Cu4Cd3PbBi4 (P-43m, #215) was studied in GGA-PBEsol, where its volume equals 23 Å³ per atom.
Ba2GdSbO6 (Fm-3m, #225) was studied in HSE, where its net magnetic moment equals 0.7 μB per atom.
Within GGA-PBEsol, Fe2AlGe (Pmmm, #47) (ordering with P4/mmm symmetry, 33% of pairs unlike) is found to have a density of states within about 0.4 eV of the Fermi level of 0.920 states/eV per atom, a spin polarisation near the Fermi level of -3.61 %, a largest spin moment on one atom of 0.034 μB and an energy relative to the P4/mmm order with 67% unlike pairs of 5.179 meV/atom.
Ca2WSeO8 (P2/c, #13) (+1.5% uniaxial deformation along [100]) was studied in PET-OMAD-S+D3(BJ) (machine-learned potential), where its volume equals 12 Å³ per atom.
Within WC, Ga7P2Bi2Sb3 (R3m, #160) (remark: doubtful: it includes the strain energy of another functional's geometry) is found to have a formation energy of -0.1 eV per atom.
IrCoSi (P4/nmm, #129) was studied in LDA, where its density of states within about 0.2 eV of the Fermi level equals 1.149 states/eV per atom.
Within GGA-PBEsol, Rh3Zn2Sb (P-3m1) is found to have a formation energy of -0.4 eV per atom.
Within LDA, ZrTiVS6 (Cm, #8) (keeping the ZrTiVSe6 lattice) is found to have a density of states within about 0.2 eV of the Fermi level of 0.473 states/eV per atom, a spin polarisation near the Fermi level of 98.94 % and a largest spin moment on one atom of 1.198 μB.
Within LDA, C12H4F4Cl2Se2 (P-1) is found to have a calculated smallest direct gap of 1.552 eV.
Fr2Pd2Br3Cl3 (R-3m, #166) was studied in r²SCAN, where its volume equals 28 Å³ per atom.
Sc2AuAl (P4/mmm) was studied in LDA, where its density of states within about 0.2 eV of the Fermi level equals 0.747 states/eV per atom and its mean Fermi velocity equals 3.144 10⁵ m/s.
Within GGA-PBEsol, Ti15Cd6Bi2As (Fmmm, #69) is found to have a density of states within about 0.4 eV of the Fermi level of 0.998 states/eV per atom, a shear modulus (Hill average) of 39.49 GPa, a Young's modulus (Hill average) of 106.0 GPa, a Poisson's ratio (Hill average) of 0.343, a longitudinal speed of sound in a polycrystal of 4.703 km/s and a transverse speed of sound in a polycrystal of 2.301 km/s.
LaMnPtGe2 (I-4m2, #119) was studied in mBEEF, where its density of states within about 0.4 eV of the Fermi level equals 0.405 states/eV per atom and its largest spin moment on one atom equals 3.873 μB.
Ga2Al4P5As (P3m1, #156) ((0001) plane strained biaxially by -4.5%) was studied in PET-OMAD-S (machine-learned potential), where its energy relative to the unstrained cell equals 47.95 meV/atom and its mean in-plane stress, positive in tension equals -8.667 GPa.
C6Cl6 (P21/c) (+1% biaxial strain in the (100) plane, other dimensions held) was studied in HSE06+D3, where its mean distance to the nearest neighbour equals 1.547 Å, its shortest distance from C to its first shell of neighbours equals 1.397 Å and its longest distance from C to its first shell of neighbours equals 1.397 Å.
Within GGA-PBEsol, In5AlSb3As3 (P3m1, #156) is found to have an elastic constant C44 of 21.26 GPa, a Poisson's ratio (Hill average) of 0.296, a Vickers hardness (empirical estimate) of 3.563 GPa, a longitudinal speed of sound in a polycrystal of 3.885 km/s, a transverse speed of sound in a polycrystal of 2.090 km/s and an elastic Debye temperature of 222.3 K.
LuCuAl4Ge2 (R-3m, #166) was studied in HSE, where its calculated band gap equals 0.0 eV.
CsRbLi4As2 (Pmm2, #25) was studied in WC, where its volume equals 26 Å³ per atom.
Within rev-vdW-DF2, CuF3 (C2/m) is found to have an onset of strong absorption (10 per μm) of 1.638 eV, a reflectance at 589 nm of 23.71 %, a refractive index at 589 nm of 2.602, an extinction coefficient at 589 nm of 0.817, a refractive index at 193 nm of 1.045 and an extinction coefficient at 193 nm of 0.000.
Within PET-OMat-S (machine-learned potential), TiPtSi (Pnma) is found to have a shear modulus (Hill average) of 84.69 GPa, a Young's modulus (Hill average) of 220.3 GPa, a Poisson's ratio (Hill average) of 0.301, a longitudinal speed of sound in a polycrystal of 5.446 km/s, a transverse speed of sound in a polycrystal of 2.906 km/s and an elastic Debye temperature of 392.3 K.
HfZrTi2Nb4Ge4 (Amm2, #38) was studied in HSE, where its calculated band gap equals 0.0 eV.
Within optB88-vdW, InGaBi2 (P3m1, #156) is found to have a volume of 37 Å³ per atom.
Mg3Hg2S4Te (Imm2, #44) was studied in PET-OMat-S (machine-learned potential), where its bulk modulus equals 48 GPa.
GaB5P6 (P3m1, #156) ((10-10) plane strained biaxially by -1.5%) was studied in r²SCAN, where its lattice constant c equals 16.33 Å, its density equals 3.413 g/cm³, its mean distance to the nearest neighbour equals 1.978 Å, its shortest distance from B to its first shell of neighbours equals 1.937 Å, its longest distance from B to its first shell of neighbours equals 2.001 Å and its strain normal to the (10-10) plane equals 0.503 %.
Within MS0, Ga5Al2P4Sb3 (R3m) is found to have a calculated band gap of 0.0 eV.
Within HSE, Mg2PbCl6 (P-31m) is found to have a density of 3.402 g/cm³, a mean distance to the nearest neighbour of 2.551 Å, a lattice constant a of 6.496 Å, a lattice constant c of 6.257 Å and a mean distance from the Cl site to its 2 nearest neighbours of 2.505 Å.
Sc3Te4 (C2/m) was studied in r²SCAN, where its lattice constant a equals 15.33 Å, its lattice constant b equals 4.143 Å, its lattice constant c equals 7.245 Å, its density equals 5.264 g/cm³, its mean distance to the nearest neighbour equals 2.919 Å and its β of the conventional cell equals 117.8 °.
Within mBEEF, Ti2ZrMoSe8 (P2/m) is found to have a net magnetic moment of 0.2 μB per atom.
Within rSCAN, In4GaScSb6 (Pmm2) is found to have a hole mass (harmonic mean over directions) of 0.198 m_e.
MgLa3N (Pmmm, #47) ((010) plane strained biaxially by -3%) was studied in r2SCAN+SOC, where its volume equals 27 Å³ per atom.
Within r²SCAN, Pt2AgAuGa4 (Pm, #6) ((010) plane strained biaxially by +2%) is found to have a lattice constant a of 5.977 Å, a lattice constant b of 3.406 Å, a lattice constant c of 6.632 Å, a density of 11.98 g/cm³, a mean distance to the nearest neighbour of 2.543 Å and a shortest distance from Pt to its first shell of neighbours of 2.487 Å.
Within r²SCAN, TiMo4Ge3 (I4/mmm, #139) is found to have a volume of 15 Å³ per atom.